Computed values

| Formula | Space group | Functional | N(EF) with SOC [per eV per atom] | Atomization energy per atom with SOC [eV per atom] |
|---|---|---|---|---|
| Ca2LaPt2 | P2_1/m | r2SCAN | 0.49 | 4.60 |